At the MGGAC level, selenium(IV) oxide (SeO<sub>2</sub>) (P4<sub>2</sub>/mbc) ([110]–[001] shear strain: +6.75%) shows a computed minimum vertical band gap of 4.501 eV. According to PBEsol, Pb<sub>3</sub>SeTe<sub>2</sub> (P-3m1) has a mean atomic volume of 31.6 Å3/atom. According to r2SCAN, Cs2In2Bi2S (I4/mmm) has a volumetric mass density of 5.610 g cm⁻³, a mean nearest-neighbour distance of 3.012 Å, a unit-cell parameter a of 5.493 Å, a lattice parameter c of 18.55 Å and a mean distance d<sub>avg</sub> of the 2 nearest atoms from the In site of 2.747 Å. At the PBEsol level, Sc<sub>4</sub>S<sub>3</sub> (Cmmm) ((001)-plane biaxial strain: -4.5%) shows a mean atomic volume of 17.5 Å3/atom.